First-principles data

Formula & Space group & Case & Method & Remark & Result \\
\hline
CoCu2Al3 & C2/m & - & r2SCAN & - & D(E) averaged from about 0.4 eV below to about 0.4 eV above E$_F$ 0.369 states/eV per atom; highest phonon frequency at q = 0 for the cell used in the calculation 358.2 cm-1 \\
Sn$_2$Si$_4$GeC & Cmm2 & - & HSE06 & - & D(E) averaged from about 0.4 eV below to about 0.4 eV above E$_F$ 0.057 states/eV per atom \\
Sc$_2$PdAg & Immm & - & r2SCAN & - & D(E) averaged from about 0.4 eV below to about 0.4 eV above E$_F$ 0.731 states/eV per atom \\
Ba$_4$Ca$_4$GaSn$_3$ & P1 & - & r2SCAN & - & D(E) averaged from about 0.4 eV below to about 0.4 eV above E$_F$ 0.766 states/eV per atom; highest phonon frequency at q = 0 for the cell used in the calculation 167.0 cm-1; ΔH$_{mix}$ relative to BaCaGa (C2/m) and BaCaSn (C2/m) -0.109 meV atom⁻¹ \\
MgMoS$_4$ & P2/c & - & PBEsol & - & D(E) averaged from about 0.4 eV below to about 0.4 eV above E$_F$ 0.271 states/eV per atom \\
Ca$_4$LaYN$_4$ & P2/m & - & HSE12s & - & D(E) averaged from about 0.4 eV below to about 0.4 eV above E$_F$ 0.139 states/eV per atom; ΔH$_{mix}$ relative to Ca$_2$LaN$_2$ (R$\bar{3}$m) and Ca$_2$YN$_2$ (R$\bar{3}$m) 16.91 meV atom⁻¹ \\
Cu$_2$Au$_3$Sn & C2/m & - & HSE06 & doubtful: it relaxed to a cell whose proportions differ from the given one's by over 8% & D(E) averaged from about 0.4 eV below to about 0.4 eV above E$_F$ 0.244 states/eV per atom; highest phonon frequency at q = 0 for the cell used in the calculation 152.3 cm-1 \\
La3HfSc2Ga6 & Cmmm & - & vdW-DF2 & - & D(E) averaged from about 0.4 eV below to about 0.4 eV above E$_F$ 0.799 states/eV per atom \\
Ag$_2$FeVS$_4$ & Amm2 & - & vdW-DF-C09 & not the ground state & D(E) averaged from about 0.4 eV below to about 0.4 eV above E$_F$ 0.681 states/eV per atom; spin polarisation in the vicinity of the Fermi level 23.60 %; maximum site-projected spin moment 2.869 μ_B \\
ordered V$_3$Mo$_{0.5}$W$_{1.5}$ & Amm2 & - & r2SCAN & - & D(E) averaged from about 0.4 eV below to about 0.4 eV above E$_F$ 1.028 states/eV per atom; highest phonon frequency at q = 0 for the cell used in the calculation 301.0 cm-1; ΔH$_{mix}$ relative to V$_3$W$_2$ (I4/mmm) and V$_3$Mo$_2$ (I4/mmm) 1.155 meV atom⁻¹ \\
HfTiZr$_2$N & Pmmm & - & PBEsol & - & D(E) averaged from about 0.4 eV below to about 0.4 eV above E$_F$ 0.928 states/eV per atom; highest phonon frequency at q = 0 for the cell used in the calculation 560.4 cm-1; ΔH$_{mix}$ relative to Hf$_2$Zr$_2$N (P4/mmm) and Ti$_2$Zr$_2$N (P4/mmm) -3.010 meV atom⁻¹ \\
Pt$_4$S$_2$Se$_5$Te & P3m1 & +1.5% biaxial (0001) strain at constant perpendicular cell length & LDA & - & D(E) averaged from about 0.4 eV below to about 0.4 eV above E$_F$ 0.294 states/eV per atom \\
V$_3$ZnC$_2$ & P6$_3$/mmc & - & HSE06 & - & D(E) averaged from about 0.4 eV below to about 0.4 eV above E$_F$ 0.379 states/eV per atom; Hill shear modulus 148.4 GPa; VRH Young's modulus 358.7 GPa; c$_{11}$ 444.8 GPa; c$_{12}$ 102.0 GPa; c$_{13}$ 112.0 GPa \\
W$_2$TiMoSe$_8$ & Pmm2 & - & r2SCAN+rVV10 & - & D(E) averaged from about 0.4 eV below to about 0.4 eV above E$_F$ 0.292 states/eV per atom \\
Zr$_4$ZnGa & I422 & - & r2SCAN+SOC & - & D(E) averaged from about 0.4 eV below to about 0.4 eV above E$_F$ 0.881 states/eV per atom \\
Sc$_6$Bi$_2$PS$_3$ & C2/m & - & MGGAC & - & D(E) averaged from about 0.4 eV below to about 0.4 eV above E$_F$ 0.412 states/eV per atom \\
ZrNbPd$_2$Ga$_2$ & Pm & - & PBEsol & - & D(E) averaged from about 0.4 eV below to about 0.4 eV above E$_F$ 0.572 states/eV per atom; highest phonon frequency at q = 0 for the cell used in the calculation 250.9 cm-1; ΔH$_{mix}$ relative to NbPdGa (I4mm) and ZrPdGa (I4mm) 6.689 meV atom⁻¹ \\
NbIr$_3$ & P6$_3$/mmc & - & r2SCAN+SOC & - & D(E) averaged from about 0.4 eV below to about 0.4 eV above E$_F$ 0.393 states/eV per atom \\
HfTi$_5$Mo$_2$Ga$_4$ & C2/m & +2.4% biaxial (001) strain at constant perpendicular cell length & PBEsol & - & D(E) averaged from about 0.4 eV below to about 0.4 eV above E$_F$ 0.629 states/eV per atom; strain-induced change in total energy 18.14 meV atom⁻¹; direction-averaged in-plane stress σ$_{ip}$ (positive for tension) 7.327 GPa \\
MgMo$_2$O$_4$ & Fd$\bar{3}$m & under an applied pressure of 9 GPa & PBEsol & - & D(E) averaged from about 0.4 eV below to about 0.4 eV above E$_F$ 0.439 states/eV per atom \\
Cr8Al3B & P422 & - & PBEsol & - & D(E) averaged from about 0.4 eV below to about 0.4 eV above E$_F$ 0.950 states/eV per atom; Hill shear modulus 73.32 GPa; VRH Young's modulus 195.5 GPa; c$_{11}$ 267.2 GPa; c$_{12}$ 203.9 GPa; c$_{13}$ 118.2 GPa \\
W$_2$Re$_2$S$_7$Se & P3m1 & - & r2SCAN & - & D(E) averaged from about 0.4 eV below to about 0.4 eV above E$_F$ 0.464 states/eV per atom \\
SnSi$_5$C$_4$Ge$_2$ & P3m1 & - & vdW-DF-cx & - & D(E) averaged from about 0.4 eV below to about 0.4 eV above E$_F$ 0.143 states/eV per atom \\
V6SnGe & Pm-3 & - & r2SCAN & - & D(E) averaged from about 0.4 eV below to about 0.4 eV above E$_F$ 1.249 states/eV per atom; highest phonon frequency at q = 0 for the cell used in the calculation 277.9 cm-1; ΔH$_{mix}$ relative to V$_3$Sn (Pm$\bar{3}$n) and V$_3$Ge (Pm$\bar{3}$n) 20.76 meV atom⁻¹ \\
TaV2Pd9 & P-3m1 & - & HSE06 & - & D(E) averaged from about 0.4 eV below to about 0.4 eV above E$_F$ 0.207 states/eV per atom; spin polarisation in the vicinity of the Fermi level 23.65 %; maximum site-projected spin moment 2.037 μ_B \\
ScMnPb & P6$_3$/mmc & - & LDA (VWN) & - & D(E) averaged from about 0.4 eV below to about 0.4 eV above E$_F$ 0.948 states/eV per atom; spin polarisation in the vicinity of the Fermi level -46.32 %; maximum site-projected spin moment 2.919 μ_B \\
LaRh$_2$NiB & P4/mmm & - & HISS & - & D(E) averaged from about 0.4 eV below to about 0.4 eV above E$_F$ 0.160 states/eV per atom; highest phonon frequency at q = 0 for the cell used in the calculation 602.6 cm-1 \\
Sn$_4$ZrS$_9$Te & P3m1 & - & r2SCAN+D3(BJ) & - & D(E) averaged from about 0.4 eV below to about 0.4 eV above E$_F$ 0.151 states/eV per atom \\
Sc$_3$GeC & Pm$\bar{3}$m & - & HSE06 & - & D(E) averaged from about 0.4 eV below to about 0.4 eV above E$_F$ 0.380 states/eV per atom; highest phonon frequency at q = 0 for the cell used in the calculation 586.4 cm-1 \\
ZrVW & Imma & - & r2SCAN & - & D(E) averaged from about 0.4 eV below to about 0.4 eV above E$_F$ 1.185 states/eV per atom; highest phonon frequency at q = 0 for the cell used in the calculation 305.0 cm-1 \\
Nb$_4$Rh$_4$SbP$_3$ & P$\bar{4}$3m & - & optB88-vdW & - & D(E) averaged from about 0.4 eV below to about 0.4 eV above E$_F$ 0.914 states/eV per atom \\
Hf$_3$Fe$_2$Ni & P4/mmm & - & LDA & - & D(E) averaged from about 0.4 eV below to about 0.4 eV above E$_F$ 0.832 states/eV per atom \\